First-principles data

VSn₃Se₅Te₃ [No. 156]; HSE03; magnetic moment per atom 0.11 μB/atom
ZrMn₆GaPb₅ [No. 187]; r2SCAN meta-GGA (remark: not the ground state); magnetic moment per atom 1.74 μB/atom
CaMg₂CrSe₄ [No. 69]; GGA-PBEsol (remark: not the ground state; doubtful: it relaxed to a cell whose proportions differ from the given one's by over 8%); magnetic moment per atom 0.00 μB/atom
CdMnSe₂ [No. 8]; HSE06 hybrid DFT; magnetic moment per atom 0.00 μB/atom
Co2Pd3Ni3 [Pm]; r2SCAN meta-GGA; magnetic moment per atom 0.90 μB/atom
MnCo₂Ga₃ [No. 123], 12 GPa; rSCAN; magnetic moment per atom 0.40 μB/atom
TiP (titanium phosphide) [No. 109]; GGA-PBEsol; magnetic moment per atom 0.16 μB/atom
MnAuNiAl [No. 47]; HSE06 hybrid DFT (remark: not the ground state; doubtful: it relaxed to a cell whose proportions differ from the given one's by over 8%); magnetic moment per atom 1.24 μB/atom
Rh₇Co [No. 225]; mBEEF (remark: not the ground state); magnetic moment per atom 0.49 μB/atom
Hf2MnAu9 [P4/mmm], on the lattice of Nb2MnAu9; DFT-LDA; magnetic moment per atom 0.38 μB/atom
CoPt₅Zn₄ [No. 123], (001) in-plane biaxial strain of +1%; r2SCAN meta-GGA; magnetic moment per atom 0.25 μB/atom
NdGaO3 [Pnma], +3% biaxial strain in the (001) plane, other dimensions held; GGA-PBEsol; magnetic moment per atom 0.60 μB/atom
Cr₃Ge [No. 225], (111) in-plane biaxial strain of -1%; r²SCAN+SOC; magnetic moment per atom 0.50 μB/atom
RbLiIrF₆ [No. 149]; r2SCAN meta-GGA; magnetic moment per atom 0.11 μB/atom
TiMn2Fe5 [I4/mmm], +1.5% biaxial strain in the (001) plane; r2SCAN meta-GGA (remark: doubtful); magnetic moment per atom 2.40 μB/atom
FeBiO4 [I41md]; SCAN+rVV10 (remark: doubtful: a missing or small moment may come from starting with too little spin, or none); magnetic moment per atom 0.52 μB/atom
GeTiSe3 [R-3], at 3 GPa; HSE06+D3(BJ) (remark: doubtful: a missing or small moment may come from starting with too little spin, or none); magnetic moment per atom 0.00 μB/atom
Fe₂Ni₁₂GaSn [No. 139]; MS-B86bl; magnetic moment per atom 0.76 μB/atom
Ti2CrCN2 [Fmm2], at 8 GPa; BLYP; magnetic moment per atom 0.00 μB/atom
Rb₂MnI₆ [No. 225]; optB86b-vdW; magnetic moment per atom 0.34 μB/atom
TiVSn₂S₈ [No. 164]; HSE06+D3(BJ); magnetic moment per atom 0.08 μB/atom
BaFeS₂O₈ [No. 164], +1.5% [0001] uniaxial strain, lateral dimensions fixed; r²SCAN0; magnetic moment per atom 0.33 μB/atom
LaMnP₂ [No. 166]; HSE06 hybrid DFT; magnetic moment per atom 0.94 μB/atom
SrVF₆ [No. 166], FM spin arrangement; optB88-vdW; magnetic moment per atom 0.12 μB/atom